DFT results

With rev-vdW-DF2, we obtain for an In dopant on a Pt site in 1T-platinum diselenide (site fraction 1/9) an average DOS within approximately ±0.4 eV of the Fermi level of 0.313 states/eV per atom. Calculations on a Hf dopant on a Pd site in B2 AlPd in Pm3̄m, No. 221 (12.5% Hf substitution) with GGA-PBEsol yield an average DOS within approximately ±0.4 eV of the Fermi level of 0.329 states/eV per atom. With DFT-LDA, we obtain for Ru5CoAl6 in P4/mmm an average DOS within approximately ±0.4 eV of the Fermi level of 0.713 states/eV per atom. Calculations on a neutral La-site vacancy (next to 2 Pt, 1 Rh and 3 Te) in La₄PtRhTe₂ in P2/m, No. 10 (32-atom simulation cell) with HISS yield an average DOS within approximately ±0.4 eV of the Fermi level of 0.502 states/eV per atom. With DFT-LDA, we obtain for a Cl dopant on a B site (site 2 of 2) in β-molybdenum diboride (site fraction 1/16) an average DOS within approximately ±0.4 eV of the Fermi level of 0.295 states/eV per atom. Calculations on Ca₂Ga₄SnZn₃ in C222, No. 21 with BEEF-vdW yield an average DOS within approximately ±0.4 eV of the Fermi level of 0.261 states/eV per atom. With optB88-vdW, we obtain for a neutral W-site vacancy in Ge₄Ru₃W in R3, No. 146 (32-atom simulation cell) an average DOS within approximately ±0.4 eV of the Fermi level of 0.567 states/eV per atom. With HSEsol, we obtain for a neutral In-site vacancy (site 2 of 4) in Al₂In₂N₃Sb in Pm, No. 6 (32-atom simulation cell) (remark: doubtful) an average DOS within approximately ±0.4 eV of the Fermi level of 0.103 states/eV per atom. With r2SCAN meta-GGA, we obtain for a neutral Au-site vacancy (next to 2 Mg, 6 Y and 1 Zn) in Au₃Mg₂Y₃Zn in Cm, No. 8 (27-atom simulation cell) an average DOS within approximately ±0.4 eV of the Fermi level of 0.677 states/eV per atom. Calculations on NiAs-type IrSn with HSE06 hybrid DFT yield an average DOS within approximately ±0.4 eV of the Fermi level of 0.313 states/eV per atom. With AM05, we obtain for a neutral Sn vacancy in HfSnS2 in R-3m (36-atom cell) an average DOS within approximately ±0.4 eV of the Fermi level of 0.399 states/eV per atom. With r²SCAN+rVV10+SOC, we obtain for a Hf dopant on a Ti site (3-fold site) in C₃Ti₂W₂ in R3m, No. 160 (site fraction 1/8) an average DOS within approximately ±0.4 eV of the Fermi level of 0.408 states/eV per atom. Calculations on neutral Nb on the In site in InNbV₄ in F4̄3m, No. 216 (24-atom simulation cell) with rSCAN yield an average DOS within approximately ±0.4 eV of the Fermi level of 1.119 states/eV per atom. With r2SCAN meta-GGA, we obtain for a Si dopant on an In site in B₄InP₅ in Imm2, No. 44 (site fraction 1/5) an average DOS within approximately ±0.4 eV of the Fermi level of 0.095 states/eV per atom. Calculations on Bi₃Ca₉N₂ in P3̄m1, No. 164 with HSE06 hybrid DFT yield an average DOS within approximately ±0.4 eV of the Fermi level of 0.305 states/eV per atom. Calculations on a Zn dopant on an In site (4-fold site) in AsGa₂In₂N₃ in R3m, No. 160 (site fraction 1/8) with r2SCAN meta-GGA yield an average DOS within approximately ±0.4 eV of the Fermi level of 0.062 states/eV per atom. With MS1, we obtain for Ag₃Cu₅ in P4mm, No. 99 an average DOS within approximately ±0.4 eV of the Fermi level of 0.288 states/eV per atom. With r2SCAN meta-GGA, we obtain for a Zr dopant on a Ti site (site 2 of 2) in C₄GaTi₈ in I4/m, No. 87 (6.25% Zr substitution) an average DOS within approximately ±0.4 eV of the Fermi level of 0.553 states/eV per atom. Calculations on a neutral Y-site vacancy (site 2 of 2) in Sb₅SeY₆ in C2/m, No. 12 (36-atom simulation cell) with r²SCAN+SOC yield an average DOS within approximately ±0.4 eV of the Fermi level of 0.164 states/eV per atom. Calculations on a vanadium dopant on a Ta site in FeTa in Pm3̄m, No. 221 (site fraction 1/16) with TM yield an average DOS within approximately ±0.4 eV of the Fermi level of 0.791 states/eV per atom, a DOS spin polarization near EF of 60.52 %, a total magnetic moment per cell of 14.92 Bohr magnetons and a largest atomic spin magnetic moment of 1.246 Bohr magnetons. With r2SCAN meta-GGA, we obtain for Au₂MgSrZn in C2, No. 5 an average DOS within approximately ±0.4 eV of the Fermi level of 0.434 states/eV per atom. With vdW-DF, we obtain for BaNi3Ga2 in P-1 an average DOS within approximately ±0.4 eV of the Fermi level of 0.686 states/eV per atom. Calculations on MgIn2 in C2/c with HSE06 hybrid DFT yield an average DOS within approximately ±0.4 eV of the Fermi level of 0.354 states/eV per atom. Calculations on a Te dopant on a S site in AgPt₂S₄ in I4₁/amd, No. 141 (site fraction 1/16) with GGA-PBEsol yield an average DOS within approximately ±0.4 eV of the Fermi level of 0.483 states/eV per atom.